Computed values

r2SCAN+rVV10 run on iron(IV) chloride [Cmmm], neutral iron self-interstitial, 30-site supercell finished: largest displacement magnitude among host-lattice atoms = 0.450 Å
DFT-PBEsol run on Sn₂Pd₂La [C2/m] (remark: without LO-TO splitting) finished: top zone-centre optical mode = 212 cm⁻¹
DFT-PBEsol run on BiPd₅Se₂, indium incorporated on the bismuth sublattice in a sheet, on 1 of 4 sublattice sites finished: density of states N(E) averaged over approximately E_F ± 0.4 eV = 0.581 states/eV per atom
DFT (r2SCAN) run on Pt₂Rh₇ [P-31m], (0001) surface, film thickness 13.2 Å finished: surface formation energy = 2.37 J m⁻²
r2SCAN+D3(BJ) run on Sn₃Au₂ [R-3c], (10-11) surface, film thickness 11.7 Å finished: workfunction = 4.48 eV
hybrid DFT (HSE06) run on Ag₃Te [I4/mmm], (1 0 0) surface, film thickness 10.7 Å finished: density of states N(E) averaged over approximately E_F ± 0.2 eV = 0.119 states/eV per atom
DFT (r2SCAN) run on Rh₃Zr₂Si [R-3m], neutral rhodium antisite on the silicon site, 24-site supercell finished: density of states N(E) averaged over approximately E_F ± 0.4 eV = 0.627 states/eV per atom
DFT (r2SCAN) run on AgScNa₂F₆ [R3], neutral fluorine self-interstitial, 30-site supercell finished: maximum local spin moment = 0.373 μB
r2SCAN+D3(BJ)-ATM run on MoTiSi [Pnma], (0 0 1) surface, film thickness 12.0 Å finished: workfunction = 4.45 eV
DFT-PBEsol run on LaAc₃ [Pm-3m] finished: transverse acoustic velocity v_T in polycrystalline form = 1.480 km s⁻¹, Θ_D (elastic) = 142.5 K
HSE12 run on Au₅Pd₄, (001) thin film, ≈12-Å-thick layer, film plane {100} in the underlying cubic frame, outermost Au exchanged for Ag finished: calculated VBM–CBM gap = 0.00 eV
MACE-MPA-0 (machine-learned potential) run on ZnCdSn2O6 [R32] finished: Θ_D (elastic) = 456.7 K
hybrid DFT (HSE06) run on Ti₂Te₃ [C2/m], (0 1 0) surface, film thickness 5.6 Å (remark: doubtful: it includes the strain energy of another functional's geometry) finished: surface formation energy = 0.62 J m⁻²
DFT (r2SCAN) run on In₇Mg₂Ba₃ [R-3m] finished: density of states N(E) averaged over approximately E_F ± 0.4 eV = 0.432 states/eV per atom
PET-OMAD-S (machine-learned potential) run on Sn₁₂ScLa₃ [P4/mmm], neutral tin vacancy (site 5 of 5), vs. pure elements, 32 atoms/cell finished: formation energy = 0.41 eV
r2SCAN+D3(BJ)-ATM run on bismuth selenide bromide, antimony incorporated on the selenium sublattice in a sheet, on 1 of 12 sublattice sites finished: total magnetization of the cell = 1 μB, maximum local spin moment = 0.260 μB
hybrid DFT (HSE06) run on SrAs [Immm], (100) surface, 9.1 Å film finished: IP = 3.03 eV
DFT (r2SCAN) run on CoRu₃ [P6₃/mmc], (10-10) surface, film thickness 13.7 Å (remark: doubtful: it includes the strain energy of another functional's geometry) finished: surface formation energy = 2.76 J m⁻²
HISS run on InCuSrS₃ [P2₁/m], (0 0 1) surface, film thickness 8.1 Å finished: calculated VBM–CBM gap = 1.90 eV
HSE12s run on AgInSn [R3m], (11-20) surface, 5.0 Å film (remark: doubtful: it includes the strain energy of another functional's geometry) finished: surface formation energy = 0.41 J m⁻²
r2SCAN+D3(BJ)-ATM run on Na2LiRhH6 [P-3m1], neutral Li interstitial, 60-atom cell, from the pure elements finished: formation energy = 0.36 eV
HSEsol+SOC run on Ca₆Si₂NF [Fm-3m] finished: median photon energy of the optical transitions = 2.847 eV
DFT (r2SCAN) run on ordered Ga₀.₄Al₀.₆Sb [I-4m2], (1 0 0) surface, film thickness 4.3 Å finished: surface formation energy = 0.51 J m⁻²
DFT (r2SCAN) run on RhTa₈, (110) thin film, approx. thickness 14 Å, Mo instead of the outermost Ta finished: workfunction = 4.67 eV